Simulation summary

Calculations on Sr₂CrN₃ (space group P-1) with r²SCAN with spin–orbit coupling (remark: The undoped crystal's own electrons and holes change the coefficient by 10 μV/K or more up to 10¹⁸ per cm³ at 600 K and up to 10¹⁹ at 900 K, and the second set's often at heavier doping and lower temperature too. Those values, of which some even have their sign reversed, hang on the gap, and on giving electrons and holes the same relaxation time. r2SCAN usually makes a gap too narrow. HSE06 gives these bands a gap of 1.94 eV) yield an undoped Seebeck coefficient along the best-conducting direction at 600 K of -645 μV/K, an undoped Seebeck coefficient along the best-conducting direction at 900 K of -491 μV/K, an intrinsic Seebeck coefficient along the second most conductive axis at 600 K of -324 μV/K, an intrinsic Seebeck coefficient along the second most conductive axis at 900 K of -242 μV/K, a Seebeck coefficient S of the undoped material at 600 K along the principal axis of lowest conductivity of -206 μV/K and a Seebeck coefficient S of the undoped material at 900 K along the principal axis of lowest conductivity of -258 μV/K.